Crystal; Symmetry; System; Method; Remark; Result
silicon carbide (SiC); #186; germanium on the silicon sublattice at the Si core of a basal 90° Shockley partial, 4H polytype, Burgers vector 1/3⟨1-100⟩, line along ⟨11-20⟩, glide plane (0001), core structure: glide set, with the single-period reconstruction, one defect per 12.3 Å of line; HSE06 on r2SCAN geometries; the same calculation in r2SCAN missed its lab check in Si; binding energy to the dislocation (positive if they attract, charge 0) 0.30 eV
GaAs; F-43m; interstitial O at the As core of the Lomer edge dislocation, Burgers vector 1/2⟨110⟩, line along ⟨110⟩, glide plane (001), core structure: 5/7 ring, one defect per 16.0 Å of line; HSE06 on r2SCAN geometries; "the same calculation in r2SCAN missed its lab check in Si; may be much too strong, as the cell's other dislocations add to the shear; includes the potential of a charged line, which depends on the cell; the crystal between the cell's cores is strongly sheared"; "binding energy to the dislocation (positive if they attract, Fermi level 47% of the way up the gap, charge -2 at the core and 0 in the bulk) 1.55 eV; binding energy to the dislocation (positive if they attract, charge -2) 2.78 eV"
Si; Fd-3m; Nb on Si's site at the perfect screw dislocation, Burgers vector 1/2⟨110⟩, line along ⟨110⟩, core structure: glide set, reconstructed with a double period, one defect per 15.4 Å of line; DFT (r2SCAN); this method missed its lab check; binding energy to the dislocation (positive if they attract, charge 0) 1.72 eV